According to r2SCAN+rVV10, Sn7TeI12 (R-3) has a net magnetization of 0.00 μB per atom.
At the r2SCAN meta-GGA level, HgCu2SiTe3Se (Cm, no. 8) shows a net magnetization of 0.00 μB per atom.